Simulation summary

Mo₂NaO₄F₅ (Ama2), (100) face
functional: HSE06, as a correction to r2SCAN+rVV10
ionization potential from the HSE06 hybrid functional: 10.06 eV
EA (HSE06, most stable surface): 5.57 eV

Nb₂LiO₄N (Cmcm)
functional: r2SCAN
net magnetization: 0.00 μB/atom

coesite (SiO2) (C2/c), interstitial F
functional: the study of a defect (r2SCAN, against HSE06's band edges)
ΔEf of the defect at midgap under optimal growth conditions for its formation: 1.41 eV
fluorine interstitial defect formation energy relative to the pure element, with the Fermi level at midgap: -1.17 eV

CaMg30CrO32 (P4/mmm)
functional: r2SCAN+U
largest atom-resolved magnetic moment: 3.16 Bohr magnetons
spontaneous magnetization: 0.08 T
energy of the lowest non-ferromagnetic order relative to the ferromagnetic state: 1 meV per magnetic atom